Computed values

Crystal	Case	Theory	Remark	Core-level Ti 2p3/2 binding energy (from the Fermi level, calibrated to one measured line) [eV]
clean TiN(100) slab	surface Ti atom (bonded to 5 N, and to N of the adsorbate; level with the adsorbate-free surface's top heavy atom) beside intact adsorbed Sn(NMe2)4, 0.86 nm⁻² coverage	r²SCAN ΔSCF on r²SCAN+rVV10 geometries	its lab check passed, but had no case like this; its calibration, in a metal, may not carry over; at best metastable, as a reacted form is lower	454.93
bare C54-TiSi2(001)	surface Ti atom (bonded to 8 Si, and to F of the adsorbate; level with the adsorbate-free surface's top heavy atom) beside intact adsorbed octafluorocyclobutane, coverage 0.64 per nm²	RPBE ΔSCF on r²SCAN+rVV10 geometries	its lab check passed, but had no case like this; the thin slab distorts; the surface is metastable, as it has a lower form; its calibration, in a metal, may not carry over; at best metastable, as a reacted form is lower	453.84